DFT results

Q: What does r2SCAN+rVV10 give for cubic VFeSb (non-spin-polarized)?
A: The modulus of elasticity in shear is 70 GPa and the Young modulus is 187 GPa.

Q: What does DFT-r2SCAN give for YCo₃B (space group Pm3̄m)?
A: The modulus of elasticity in shear is 83 GPa and the Young modulus is 210 GPa.

Task: estimate the DFT-PBE result for CeSiO4 (space group I41/amd).
Answer: modulus of elasticity in shear 56 GPa and Young modulus 150 GPa

Task: estimate the r2SCAN+U result for MnCrGeO6 (space group P42nm).
Answer: modulus of elasticity in shear 126 GPa and Young modulus 325 GPa